Computed values

| formula | symmetry | case | theory | remark | result |
|---|---|---|---|---|---|
| BaSrZr2O6 | Pmm2 | - | LDA | doubtful | directionally averaged hole effective mass (harmonic mean) 1.581 m_0 |
| W3AlMo2N6 | Cm | [001]–[010] shear strain: +1.5% | PBE | - | D(E) averaged from about 0.4 eV below to about 0.4 eV above E_F 0.323 states/eV per atom; strain energy E_s 1.511 meV atom⁻¹; shear stress 3.208 GPa |
| boron nitride | P63/mmc | under biaxial strain of +0.5% in the (0001) plane | GLLB-SC | doubtful | directionally averaged hole effective mass (harmonic mean) 1.457 m_0 |
| GeSb2SeTe3 | Imm2 | - | PBE | - | cell volume per atom 31.8 Å^3/atom |